Computed values

- S + Rh system (two neutral atoms in free space), unrestricted formalism, lowest electronic state obtained: scalar-relativistic MP2 (remark: unlike r2SCAN's) N↑ − N↓ at 0.9 Å separation 1, N↑ − N↓ at 1.4 Å separation 1, N↑ − N↓ at 1.5 Å separation 1
- gas-phase BHFCl fragmenting into BHCl and atomic fluorine: r2SCAN-D4//ωB97X-D3(BJ) (remark: not checked against measurements) bond dissociation energy (BDE) at 0 K 7.06 eV
- theta-Al2O3, aluminum vacancy defect, charge -2, spin 1/2, on the Al site with 4 O at a mean 1.77 Å, about Cs symmetry, nucleus: Al with 6 O at 1.85 to 2.02 Å, 1.9 Å from the atom with the most spin, mean of 2 alike: DD-PBE0 on HSE06 geometries (remark: the isotropic part lacks core polarization) isotropic hyperfine parameter a for ²⁷Al -24.6 MHz, ²⁷Al anisotropic hyperfine constant b (A∥ = a + 2b) 1.19 MHz
- trigonal Ni2Al3 in P-3m1, interstitial nitrogen: GGA-PBEsol (remark: not checked against measurements) formation energy relative to the most stable N site in the extreme Ni-rich limit, where a native defect has zero formation energy 0.00 eV, formation energy relative to the most stable N site in the extreme Al-rich limit, where a native defect has zero formation energy 0.82 eV, E_f − E_f,min for N sites at mid-range chemical potentials 0.36 eV
- gas-phase reaction Ti(N(CH3)2)4 → TiH(N(CH3)2)3 + CH3NCH2: ωB97M(2)//PBE0-D3(BJ) (remark: the same calculation in ωB97M-V missed its lab check on main-group barriers) Eyring activation enthalpy at 298 K (single step) 197.1 kJ mol⁻¹
- reaction Ti(cyclo[CCHCHCHCH])(Cp)* → Ti(Cp)* + cyclo[CCHCHCHCH]* on Al-terminated Al3Ti(110): harmonic transition-state theory on RPBE//rev-vdW-DF2 lg(k_fwd/s⁻¹) at 200 °C 8.2, lg(k_fwd/s⁻¹) at 300 °C 9.1, lg(k_fwd/s⁻¹) at 400 °C 9.7, base-10 logarithm of the per-site reverse rate constant in s⁻¹ at 300 °C and unit coverages 9.6
- H + Li system (two neutral atoms in free space), b = 0 trajectory on the lowest electronic state found, as a function of relative translational energy: scalar-relativistic CCSD(T) (remark: not checked against measurements; less sure, as one determinant describes the pair poorly) classical turning point at 30 eV 0.3917 Å
- methylated amorphous SiO2 (a model of SiOCH), with 2.8 Si-CH3 and 1.4 OH per nm², tricarbonyl(trimethylenemethane)ruthenium adsorbed on a full inhibitor layer of butanoic acid (bound by nPrCOOH + OH* → C4H7O2* + H2O; 0.7 per nm²), 1.45 nm² cell: transition-state theory on ωB97M-V//r2SCAN+rVV10 (remark: not checked against measurements; one patch of a glass that a learned potential made; the slab may have a lower form; with estimated vibrations) log10 of the first-order rate constant for molecular desorption in s⁻¹ at 150 °C 11.8, log10 of the first-order rate constant for molecular desorption in s⁻¹ at 250 °C 12.9
- AlMe2Cl adsorbed on hydroxylated monoclinic HfO2(-111), with 2.3 terminal OH and 2.3 bridging OH per nm², not dissociated, surface concentration 0.76E14 cm-2: ωB97M-V//r2SCAN+rVV10 (remark: not checked against measurements) adsorption energy referenced to ½ [Me2AlCl]2 -1.78 eV
- gas-phase ion-pair formation e⁻ + HfCl(OMe)2 → HfCl(OMe)⁺ + OCH3⁻ + e⁻: PBE0-D3(BJ)//ωB97X-D3(BJ) (remark: not checked against measurements) minimum energy thermochemically required for the reaction at 0 K 10.32 eV
- aqueous half-reaction [VOF3(OH)(H2O)]⁻ + H⁺ + e⁻ ⇌ [VOF3(H2O)]⁻ + H2O: PBE0-D3(BJ)/SMD//B3LYP-D4 with 12 explicit outer waters (remark: the method's mean absolute error on like measurements is 0.19 V) standard half-cell reduction potential versus SHE 1.30 V
- a-InGaZnO4, O atom (bonded to 1 In, 1 Ga and 2 Zn; 3.97 Å from the defect) at an O vacancy holding one H (charge -1; as H on metal; the missing O was bonded to 2 Ga and 1 Zn; nearest metals Zn at 1.6 Å, Ga at 1.8 Å, Ga at 1.9 Å, Zn at 3.2 Å and In at 3.3 Å): r²SCAN (remark: such values missed their lab check; a learned potential made the glass; it may ionize in a larger cell; metals trap two of the electrons, and in HSE06 such forms are almost never as stable as charge +1) NQCC C_Q for ¹⁷O 2.83 MHz, electric field gradient asymmetry parameter 0.41